DFT results

crystal	symmetry	case	functional	result	observed
Ga2AlAs3	P3m1	-	MACE-MPA-0 (machine-learned potential)	G_VRH 34.05 GPa; VRH-averaged elastic modulus E 88.11 GPa; elastic stiffness coefficient c11 127.0 GPa; elastic stiffness coefficient c12 49.73 GPa; elastic stiffness coefficient c13 38.73 GPa; elastic stiffness coefficient c33 132.7 GPa	-
SnWO5	Cm	at 2.5 GPa	r²SCAN	V/N 12.5 A^3/atom	-
trigonal AlGaNAs	P3m1	-	GGA-PBE	formation energy -0.27 eV per atom	-
monoclinic CoNi3Si8	C2/m	(100) in-plane biaxial strain of +1%	vdW-DF-C09	DOS near E_F (about ±0.4 eV) 0.217 states/eV per atom; E_strain 2.526 meV per atom; average in-plane stress (tensile positive) 2.977 GPa	-
monoclinic ordered W0.25Mo0.75	P2/m	uniaxial [100] strain of +4.5%	EAM (force field)	V/N 16.0 A^3/atom	-
SnPtSe4	-	2D sheet	SCAN	harmonic mean of the directional hole effective masses 0.443 m0	-
alpha-HgI2	P4_2/nmc	(001) in-plane biaxial strain of +1.2%	PET-OMAD-S+D3(BJ) (machine-learned potential)	E_strain 0.562 meV per atom; average in-plane stress (tensile positive) 0.192 GPa	-
ordered Sn0.5Ge0.5Se	-	2D sheet, +2.4% in-plane biaxial strain	DFT-LDA	harmonic mean of the directional hole effective masses 0.264 m0; E_strain 8.703 meV per atom; mean in-plane stress (σ_xx + σ_yy)/2 (negative in compression) 2.619 N/m	-
Au3Sb	Pmm2	-	PET-OMat-S (machine-learned potential)	formation energy 0.04 eV per atom	-
Ca2ZrTiO6	P4/mmm	-	rigid-ion Morse (force field)	G_VRH 101.4 GPa; VRH-averaged elastic modulus E 256.2 GPa; elastic stiffness coefficient c11 372.3 GPa; elastic stiffness coefficient c12 80.07 GPa; elastic stiffness coefficient c13 87.52 GPa; elastic stiffness coefficient c33 370.3 GPa	-
rhombohedral ordered AlAs0.5Sb0.5	R3m	uniaxial [11-20] strain of +2%	PET-MAD-S 1.6 (machine-learned potential)	lowest optical-branch frequency at the BZ center (negative for an imaginary mode) 61.75 cm^-1	-
PbSeO3	-	2D sheet	GGA-PBEsol	harmonic mean of the directional hole effective masses 2.248 m0	-
trigonal GeSc4Te7	P-3m1	-	r²SCAN+rVV10	electron band mass 0.66 m0	-
tetragonal PbSrTi2O6	P4/mmm	at the lattice parameters of BaSrTi2O6	GGA-PBE	calculated lowest direct bandgap 1.637 eV	-
hexagonal GdZnTl	P6_3/mmc	(0001) in-plane biaxial strain of -0.8%	PBE+U	magnetic moment per atom 2.48 Bohr magnetons per atom	-
ZnSnPAs	Pmm2	-0.5% uniaxial strain along [010]	GGA-PBE	maximum first-shell As–neighbour separation r_max 2.634 Å; mean transverse strain ε_trans 0.122 %	-
tetragonal VTaO4	P-4m2	-	GGA-PBEsol	V/N 9.8 A^3/atom	-
PbCaTi2O6	R3m	-	GGA-PBEsol	V/N 11.9 A^3/atom	-
hexagonal VTiGe2	P-6m2	-	r²SCAN	DOS near E_F (about ±0.2 eV) 0.575 states/eV per atom; mean carrier speed at the Fermi energy 4.521 10⁵ m/s	-
SrHfO3	P4mm	-	GGA-PBEsol	formation energy -3.37 eV per atom	SrHfO3 (monoclinic): formation enthalpy -1827 kJ/mol
cubic ZnAl2O4	Fd-3m	at the lattice parameters of CdAl2O4	GGA-PBEsol	calculated lowest direct bandgap 3.185 eV	-
WMoGeSi3	Amm2	-0.75% uniaxial strain along [001]	GGA-PBE	calculated E_g 0.00 eV	-
tetragonal Cs2AgYF6	P4/mmm	P4/mmm ordered phase, 33% dissimilar pairs	PET-OMAD-S (machine-learned potential)	energy relative to the ordered Fm-3m structure 36.50 meV per atom	-
SnSSe	Cm	+2% uniaxial strain along [010]	DFT-LDA	calculated lowest direct bandgap 0.481 eV	-